[PBEsol] NbAl2B6 (P6/mmm): heat of formation = -0.30 eV atom⁻¹
[r2SCAN+rVV10] rock-salt silver monobromide: heat of formation = -0.44 eV atom⁻¹ [measured: formation enthalpy = -100.37 kJ/mol (298 K)]
[r2SCAN] Tm4Ni2InGe4 (C2/m): heat of formation = -0.85 eV atom⁻¹
[r2SCAN] Tl2Cu2ZrS4 (C2/m): heat of formation = -0.90 eV atom⁻¹
[rev-vdW-DF2] K3NaH4 (Pm-3m): heat of formation = -0.24 eV atom⁻¹
[HSE06] Ca3GeN3 (R-3): heat of formation = -0.81 eV atom⁻¹
[r2SCAN+rVV10] CaAc2Te3 (Immm): heat of formation = -1.79 eV atom⁻¹
[r2SCAN] Sc3PbN (Pm-3m): heat of formation = -1.19 eV atom⁻¹
[r2SCAN] LiCuH3 (Pm-3m): heat of formation = -0.10 eV atom⁻¹
[r2SCAN] SrGeF6 (R-3): heat of formation = -3.33 eV atom⁻¹
[r2SCAN] NaPd2H2 (I4/mmm): heat of formation = -0.17 eV atom⁻¹
[HSE06] Ba2CdWO6 (R-3): heat of formation = -2.42 eV atom⁻¹
[r2SCAN+rVV10] Ta3Au7Cd6 (P4/mmm), non-spin-polarized: heat of formation = -0.18 eV atom⁻¹
[r2SCAN+rVV10] TlBaScBr6 (P321): heat of formation = -1.92 eV atom⁻¹
[r2SCAN+rVV10] LiCdBr3 (R3c): heat of formation = -1.29 eV atom⁻¹
[r2SCAN+rVV10] LaNiZnGe2 (I-4m2): heat of formation = -0.66 eV atom⁻¹
[PBE] tetradymite-type Bi2TeSe2: heat of formation = -0.31 eV atom⁻¹ [measured: formation enthalpy = -128 kJ/mol]
[r2SCAN+rVV10] KGeAs (R3m): heat of formation = -0.40 eV atom⁻¹
[r2SCAN+rVV10] Na3Bi4 (I-43d): heat of formation = -0.14 eV atom⁻¹
[PBE] CoBe12 (I4/mmm): heat of formation = -0.04 eV atom⁻¹
[r2SCAN+rVV10] BaNbO2N (Pmc21): heat of formation = -2.62 eV atom⁻¹
[r2SCAN+D4] BiCl3 (Pnnm): heat of formation = -1.19 eV atom⁻¹ [measured: BiCl3 (phase not stated): formation enthalpy = -379.1 kJ/mol (298 K)]
[r2SCAN+U] FeCrO3 (R-3): heat of formation = -2.03 eV atom⁻¹
[r2SCAN] Nd2TiO3S2 (Immm): heat of formation = -2.92 eV atom⁻¹
[r2SCAN+rVV10] Ga(NH2)F2 (Cmc21): heat of formation = -1.60 eV atom⁻¹
[r2SCAN+rVV10] Li2Pb2Te3 (Pnma): heat of formation = -0.67 eV atom⁻¹
[r2SCAN] Sc5Al3O12 (Ia-3d): heat of formation = -3.57 eV atom⁻¹
[r2SCAN] ThCdGe (I4/mmm): heat of formation = -0.54 eV atom⁻¹
[r2SCAN] VFeCo (I4mm): heat of formation = -0.10 eV atom⁻¹
[PBEsol] ScAuGe (P63mc): heat of formation = -0.80 eV atom⁻¹
[r2SCAN+rVV10] LiCuTe2 (Pmm2): heat of formation = -0.34 eV atom⁻¹
[r2SCAN] YPt5P (P4/mmm): heat of formation = -0.87 eV atom⁻¹